Within r²SCAN, the wurtzite-derived zinc titanium nitride (010) surface (9.7 Å film) is found to have a valence band maximum below the vacuum level of 4.61 eV.
Within r²SCAN+rVV10, NbMo3Se4Te4 [P3m1] is found to have a DOS within ~0.4 eV of E<sub>F</sub> of 0.322 states/eV per atom.
CuSnBi [F-43m] was studied in HSE12, where its calculated bandgap equals 0.00 eV.
The (100) surface of CaPt2GaSi [P4/nmm] (8.3 Å film) was studied in r²SCAN+D3(BJ)-ATM, where its γ<sub>surf</sub> equals 1.29 J/m².
VWGe<sub>4</sub> [#123] was studied in r²SCAN, where its formation energy equals 0.01 eV atom⁻¹.
Within r²SCAN, the point defect F<sub>i</sub><sup>0</sup> in Ac<sub>2</sub>ZnMnO<sub>6</sub> [#12] (30-atom cell) is found to have a total magnetization of the cell of 8 μ_B and a maximum local spin moment of 2.604 μ_B.
The (001) surface of Ti2Pd5 [C2/c] (10.6 Å film) was studied in HSE (remark: doubtful: it includes the strain energy of another functional's geometry), where its γ<sub>surf</sub> equals 1.77 J/m².
The point defect V<sub>O</sub><sup>0</sup> (site 4 of 6) in Hf<sub>3</sub>ZrO<sub>8</sub> [#38] (24-atom cell, from the pure elements) was studied in HSE (remark: doubtful), where its ΔE<sub>f</sub> equals 6.26 eV.
the ZrNiGe half-Heusler (110) surface (10.3 Å film) was studied in rVV10 (remark: doubtful: it includes the strain energy of another functional's geometry), where its γ<sub>surf</sub> equals 2.20 J/m².
the Ti<sub>2</sub>RhC (11-20) surface [#166] (5.9 Å film) was studied in GGA-PBEsol, where its DOS within ~0.2 eV of E<sub>F</sub> equals 0.615 states/eV per atom.
In substituting for Pd (next to 4 Pd, 3 Zn and 4 Zr) in Zr2Pd4ZnAl [P-3m1] (1 in 16) was studied in HSE, where its substitution energy equals 1.04 eV.
Within GGA-PBEsol, the Ti<sub>4</sub>Ag<sub>3</sub> (110) surface [#139] (10.2 Å film) is found to have a γ<sub>surf</sub> of 1.94 J/m².
The (010) surface of Sr3SSe2 [Immm] (12.3 Å film) was studied in BLYP (remark: doubtful: it includes the strain energy of another functional's geometry), where its γ<sub>surf</sub> equals 0.25 J/m².
the Ca<sub>2</sub>SnSe<sub>4</sub> (010) surface [#55] (11.7 Å film) was studied in r²SCAN+SOC (remark: doubtful: it includes the strain energy of another functional's geometry), where its γ<sub>surf</sub> equals 0.62 J/m².
The point defect Ga<sub>As</sub><sup>0</sup> (site 1 of 4) in Ga<sub>6</sub>AlAs<sub>4</sub>Sb<sub>3</sub> [#8] (42-atom cell) was studied in TPSSh (remark: doubtful: the moment doesn't fit the electron count, so bands are partly filled on this k-mesh), where its total magnetization of the cell equals 0.997 μ_B and its maximum local spin moment equals 0.069 μ_B.
Within r²SCAN, MgAg<sub>3</sub>In<sub>3</sub> [#148] is found to have a calculated bandgap of 0.00 eV.